Task: estimate the r²SCAN result for hafnium diffusion by exchange with a vacancy in cubic AlOs (Pm-3m) (starting from Hf_Os + V_Os, lowest-energy pair with Hf moved to the Al site).
Answer: Bader charge of Hf in the lowest-energy configuration 1.59 e, magnetic moment of the hafnium atom in the minimum-energy configuration 0 Bohr magnetons, ΔV_rel (ground state) 7.5 Å3, shortest Hf-Os distance in the lowest-energy state 2.63 Å and shortest Hf-Al distance in the lowest-energy state 2.79 Å

Task: estimate the r²SCAN on r²SCAN+rVV10 geometries result for a Hf atom (in C6H16HfN2O; bonded to O and 2 N, and to 2 O of the surface) of the adsorbed product of the step O-Hf(NEtMe)3* + O → O-HfO(NEtMe)2* + NEtMe (earlier: Hf(NEtMe)4 binds at O-H and loses NEtMe as HNEtMe) on α-cristobalite SiO2(101) slab with single (Q3) silanols at a coverage of 4.9 nm⁻² (coverage 0.61 × 10¹⁴ cm⁻²) (remark: the product may have lower forms).
Answer: atoms-in-molecules (AIM) charge on Hf in the ground state 2.45 e, Bader charge on Hf in the core-hole state, including the charge of the hole 2.54 e, on-site spin magnetic moment μ_s of Hf (ground state, no core hole) -0.09 Bohr magnetons, Hf local magnetic moment (spin part, with core hole) -0.17 Bohr magnetons and adsorbate Bader electron gain in the core-hole state (overstates charge transfer) 0.26

Task: estimate the r²SCAN on r²SCAN+rVV10 geometries result for a surface Hf atom (bonded to 6 O, and to N of the adsorbate; 1.8 Å below the adsorbate-free surface's top heavy atom) beside intact adsorbed SiH3(NEt2) on surface-hydroxylated m-HfO2(-111) (2.3 OH_t and 2.3 OH_br per nm²) (coverage 0.76 × 10¹⁴ cm⁻²).
Answer: atoms-in-molecules (AIM) charge on Hf in the ground state 2.64 e and Bader charge on Hf in the core-hole state, including the charge of the hole 2.77 e

Q: What does r²SCAN on r²SCAN+rVV10 geometries give for a Hf atom (bonded to 4 N, and to O of the surface) of intact adsorbed Hf(NEtMe)4 on amorphous Al2O3 with 7.2 OH groups/nm² (coverage 0.45 × 10¹⁴ cm⁻²) (remark: one small patch, and a learned potential made the glass; the surface is metastable, as it has a lower form; at best metastable, as a reacted form is lower)?
A: The atoms-in-molecules (AIM) charge on Hf in the ground state is 2.38 e, the Bader charge on Hf in the core-hole state, including the charge of the hole is 2.36 e and the adsorbate Bader electron gain in the core-hole state (overstates charge transfer) is 0.12.

Q: What does r²SCAN give for an Hf atom dissolved interstitially in amorphous TaC (relaxed from the largest voids, site-averaged) (remark: a learned potential made the glass)?
A: The Q_B(Hf) at the TS of the lowest-E_a hop is 1.75 e, the Bader volume of Hf at the transition state of the easiest hop is 13.3 Å3, the Hf magmom at the transition state of the easiest hop is 0 Bohr magnetons and the d_NN(Hf) at the saddle point of the lowest-barrier hop is 2.23 Å.

Task: estimate the r²SCAN result for Hf on Al's site next to a vacancy of O in rhombohedral LaAlO3 (R-3c) (charge +1, atom: Hf with 5 O at 2.01 to 2.03 Å, part of the defect) (remark: the vacancy's electrons may be shared out unevenly).
Answer: QTAIM atomic charge of Hf in the ground state 1.84 e

Task: estimate the r²SCAN result for La on Zr's site next to interstitial H in HfZrO4 (Pc) (polar orthorhombic phase, Hf and Zr in alternate (001) planes, charge 0, atom: Hf with 7 O at 2.02 to 2.29 Å, 3.8 Å from the defect).
Answer: QTAIM atomic charge of Hf in the ground state 2.64 e and Δq_Bader(Hf) relative to the pristine bulk -0.02 e

Task: estimate the r²SCAN result for an Hf atom dissolved interstitially in amorphous Ir45Ta55 (relaxed from the largest voids, site-averaged) (remark: a learned potential made the glass).
Answer: Q_B(Hf) at the TS of the lowest-E_a hop 1.50 e, Bader volume of Hf at the transition state of the easiest hop 13.3 Å3, Hf magmom at the transition state of the easiest hop 0 Bohr magnetons and d_NN(Hf) at the saddle point of the lowest-barrier hop 2.58 Å

Task: estimate the r²SCAN result for a Hf atom (bonded to 1 N at 2.03 Å and 5 O at 2.11 to 2.21 Å; bonded to the added N; 3.2 Å into the monoclinic HfO2(010) from the electrode's outer plane) at N on O's site (4.5 Å into the monoclinic HfO2(010) from the electrode's outer plane) in a stack of monoclinic-phase HfO2(010) capacitor with Mo(110) electrodes and 5.6 excess O atoms per nm² (remark: one small model of the interface).
Answer: hafnium net charge from Bader partitioning of the ground-state density 2.55 e and on-site electron population difference, core-hole state minus ground state, in bands within ~1 eV of E_F 0.30

Task: estimate the r²SCAN result for a hafnium dopant on an aluminum site (Hf_{Al}) in trigonal Al3Ni2 (P-3m1) (lowest-energy inequivalent site).
Answer: QTAIM atomic charge q(Hf) 1.49 e, atomic magnetic moment of hafnium 0 Bohr magnetons, V_rel 9.2 Å3, d_min(Hf-Ni) 2.49 Å and d_min(Hf-Al) 2.94 Å

Task: estimate the r²SCAN result for hafnium diffusion by exchange with a vacancy in cubic TiC (titanium monocarbide) (Fm-3m) (substituting for Ti, as a complex with a vacant Ti site).
Answer: Bader atomic charge of hafnium in the transition-state configuration 1.75 e, transition-state hafnium magnetic moment 0 Bohr magnetons, relaxation volume ΔV_rel at the transition state 11.8 Å3 and d_min(Hf-C) at the TS 2.00 Å

Task: estimate the r²SCAN on r²SCAN+rVV10 geometries result for a Hf atom (in a molecule with no bond to the surface; bonded to 4 I) of intact adsorbed HfI4 on Ru(0001) with one fcc-bound H atom per top-layer Ru atom (coverage 0.99 × 10¹⁴ cm⁻²).
Answer: atoms-in-molecules (AIM) charge on Hf in the ground state 1.92 e